DFT results

| Crystal | Symmetry | Functional | Remark | Formation energy [eV/atom] |
|---|---|---|---|---|
| Rb₂TcBr₂I₄ | C2/m | r2SCAN+D3(BJ) | - | -1.13 |
| Zr₄C₃P | R3̄m | OFR2 | doubtful: it includes the strain energy of another functional's geometry | -1.15 |
| Sc₈SnGe₃Se₄ | R3̄m | PET-OMAD-S (machine-learned potential) | - | -1.26 |
| ZrAl₂Si | I4/mmm | LDA | doubtful: it includes the strain energy of another functional's geometry | -0.52 |
| V4MoPt5 | P4/mmm | r2SCAN+SOC | doubtful: it includes the strain energy of another functional's geometry | -0.55 |
| Fe₄Pt₄Pd₂Mn₅Ni | P2/m | PET-OMat-S (machine-learned potential) | not the ground state | -0.14 |
| CdZnSi₂As₄ | I4̄ | HSE06 | - | -0.24 |
| ZrSnS2Se2 | C2/m | LDA | doubtful: it includes the strain energy of another functional's geometry | -0.90 |
| Sn₂GeTeSe₃ | Cm | LDA | - | -0.22 |
| CaLaZnIn | F4̄3m | vdW-DF3-opt1 | doubtful: it includes the strain energy of another functional's geometry | -0.44 |
| NiAs-type ScTe | - | r2SCAN-L | doubtful: it includes the strain energy of another functional's geometry | -1.27 |
| Ca2Au3Bi | P6/mmm | HSE06 | - | -0.64 |